[DFT (r2SCAN)] rhombohedral VAgF6 (No. 166): electron density-of-states effective mass = 19 m_e, effective density of states for electrons at T = 300 K = 2e+21 cm⁻³, energy separation between the two lowest conduction bands = 0.00 eV, effective mass of holes = 6.4 m_e, m*_DOS,h = 22 m_e, 300 K effective density of valence-band states NV = 2.6e+21 cm⁻³